{"compound": "barium indium oxide (Ba2In2O5)", "space_group": "C2/m", "system": "(001) facet, film thickness 5.9 Å", "method": "r2SCAN+D3(BJ)-ATM", "γ_surf [J m⁻²]": 1.30}
{"compound": "Cu2HgSiS2Se2", "space_group": "Fmm2", "system": "(110) facet, film thickness 5.6 Å", "method": "DFT (r2SCAN)", "γ_surf [J m⁻²]": 0.33}
{"compound": "Ca4Sb2N", "space_group": "I4/mmm", "system": "(100) facet, film thickness 4.7 Å", "method": "DFT (PBEsol)", "γ_surf [J m⁻²]": 0.73}
{"compound": "Zr-Nb-Mo compound ZrNb2Mo", "space_group": "P4/mmm", "system": "(110) facet, film thickness 6.8 Å", "method": "HSE03", "remark": "doubtful: it includes the strain energy of another functional's geometry", "γ_surf [J m⁻²]": 2.17}